Simulation summary

formula	space group	system	theory	remark	result
SnHfO<sub>3</sub>	R3m	-	DFT (PBEsol)	-	formation energy per atom -2.6 eV per atom
YScAg<sub>2</sub>	Fm-3m	-	DFT (r2SCAN)	-	lowest q = 0 optical phonon frequency ν<sub>opt</sub> (minus sign if imaginary) 64.02 cm^-1
CuGeAs<sub>2</sub>	I-42d	-	DFT (r2SCAN)	without LO-TO splitting	highest-frequency Γ mode without LO–TO splitting 257 cm^-1
SbInO3	Pna21	-	DFT (r2SCAN)	without LO-TO splitting	highest-frequency Γ mode without LO–TO splitting 604 cm^-1
Ag<sub>2</sub>CdSiSe<sub>3</sub>Te	Cm	-	SevenNet-l3i5 (machine-learned potential)	-	V/N 28 Å³/atom
Cu2CdGeS2Se2	Fmm2	-	DFT (r2SCAN)	-	hole eff. mass (directional harmonic avg.) 0.471 m₀
BaSr2Ca3Mg6	C2/m	-	DFT (r2SCAN)	-	isotropic aggregate V<sub>P</sub> 4.136 km s⁻¹; v<sub>t</sub> (polycrystal) 2.390 km s⁻¹; Θ<sub>D</sub> (elastic) 241.7 K
ordered Ge<sub>0.25</sub>Sn<sub>0.625</sub>Si<sub>0.125</sub>	Cmm2	+1.5% (001) biaxial strain	DFT (PBEsol)	-	lowest q = 0 optical phonon frequency ν<sub>opt</sub> (minus sign if imaginary) 41.25 cm^-1
Co<sub>8</sub>RhPt	P4/m	-	PET-OMat-S (machine-learned potential)	-	bulk modulus B 145 GPa
HfPdIn	Cmcm	-	DFT (PBEsol)	-	DOS within ~0.2 eV of E<sub>F</sub> 0.582 states/eV per atom; G<sub>VRH</sub> 45.06 GPa; Hill-averaged Young's modulus 121.5 GPa; ħω_p (directional average) 3.867 eV; direction-averaged resistivity scaling figure of merit (ρ<sub>0λ</sub>) 14.89 10⁻¹⁶ Ω m²; Poisson's ratio (Hill) 0.347
Cd<sub>2</sub>YBiO<sub>6</sub>	R3	-	DFT (PBEsol)	-	bulk modulus B 140 GPa
AlB2-type scandium diboride	-	uniaxial [0001] strain of +3%, laterally clamped	DFT (r2SCAN)	-	DOS within ~0.2 eV of E<sub>F</sub> 0.301 states/eV per atom; mean Fermi speed 6.188 10⁵ m/s; E<sub>strain</sub> 10.87 meV per atom; applied uniaxial stress (σ > 0 for tension) 11.12 GPa